Simulation summary

TiSnS2 (P63/mmc, hexagonal) by DFT-r2SCAN -> electrons per atom (filled shells, Ti 3d) 2.8, band centre from the Fermi level (filled shells, Ti 3d) -2.74 eV, electrons per atom (filled shells, Sn 5s) 1.7, band centre from the Fermi level (filled shells, Sn 5s) -6.51 eV, electrons per atom (filled shells, Sn 5p) 2.1, electrons per atom (filled shells, S 3p) 4.6
Y3Zn4Sn2 (C2/m, monoclinic) by DFT-r2SCAN -> states at the Fermi level per eV per atom of its element (Y 4d) 0.70, states at the Fermi level per eV per atom of its element (Zn 3d) 0.008, states at the Fermi level per eV per atom of its element (Sn 5s) 0.005, states at the Fermi level per eV per atom of its element (Sn 5p) 0.15